{"compound": "BaInGa2Ge", "space_group": "C2", "system": "(100) surface, 9.7 Å film", "method": "LDA", "vacuum work function [eV]": 3.78}
{"compound": "V2Ta2C3", "space_group": "C2/m", "system": "(001) surface, film thickness 14.9 Å", "method": "HSE06", "vacuum work function [eV]": 3.63}
{"compound": "NbZr5C5", "space_group": "C2/m", "system": "(100) surface, film thickness 14.7 Å", "method": "vdW-DF3-opt2", "vacuum work function [eV]": 3.70}
{"compound": "ZrGe", "space_group": "Pnma", "system": "(001) surface, film thickness 13.4 Å", "method": "r²SCAN+SOC", "vacuum work function [eV]": 3.73}
{"compound": "Al8Mo2W", "space_group": "C2/m", "system": "(100) surface, film thickness 4.5 Å", "method": "r²SCAN+SOC", "vacuum work function [eV]": 4.06}
{"compound": "AlCoIr2", "system": "slab model of the (11-20) surface, ~8 Å thick, outermost Al replaced by Ag", "method": "r²SCAN", "remark": "doubtful", "vacuum work function [eV]": 4.65}
{"compound": "NiPd2Te4", "space_group": "C2/m", "system": "(010) surface, film thickness 10.2 Å", "method": "r²SCAN", "vacuum work function [eV]": 4.76}
{"compound": "Ga2V3", "system": "slab model of the (100) surface, ~10 Å thick, outermost Ga replaced by Zn", "method": "GGA-PBEsol", "vacuum work function [eV]": 4.11}